Calculated properties

Q: What does hybrid DFT (HSE06) give for an O atom (bonded to 3 Si at 1.76 to 1.85 Å; 1.8 Å from the defect's centre; 4.3 Å into the amorphous SiO2 from the interface) at a Si dangling bond (backed by three O) (charge +1; 3.4 Å into the amorphous SiO2 from the interface) in a stack of SiO2 film on the Si(001) substrate (remark: one small model of the interface)?
A: The ground-state intrinsic atomic orbital charge q_IAO of O is -0.86 e.